Computed values

SrCuSb [P63/mmc], (11-20) surface, 6.7 Å film
functional: DFT (PBEsol)
surface energy: 0.9 J/m²

PbSnO2 [P4/nmm], neutral Sn on the Pb site, simulation box of 32 atoms
functional: PBE+D3(BJ)
mean outward shift of the defect site's first shell of neighbours: -0.060 Å
largest shift of a host atom: 0.060 Å

germanium monosulfide (GeS) [R3m], neutral Ge vacancy, 32-site supercell, μ_Ge at the Ge-rich limit
functional: DFT (PBEsol)
formation energy: 0.6 eV

Na2HgO2, (110) film, about 7 Å thick, with Cu for the outermost Hg
functional: PBE+U
net magnetic moment: 0.1 μB per atom

HfTi3 [Imm2], (100) surface, 9.0 Å film
functional: DFT (PBEsol)
mean distance to the nearest neighbour: 2.787 Å
distance between the film's outermost nuclei: 7.403 Å
shortest distance between two atoms: 2.737 Å

BiSbS3 [Cm]
functional: PBE+D3(BJ)
formation energy: -0.4 eV per atom

Cu3Au-type MnPt3
functional: DFT (PBE)
density of states within about 0.2 eV of the Fermi level: 0.818 states/eV per atom
mean Fermi velocity: 4.078 10⁵ m/s
spin polarisation near the Fermi level: 23.22 %
largest spin moment on one atom: 3.811 μB
observed: ordered moment 3.64 μB (Cu3Au type, for Mn)

PdNiGe2 [P21/m], (010) slab, film 5.3 angstroms in thickness
functional: DFT (PBE)
work function: 4.5 eV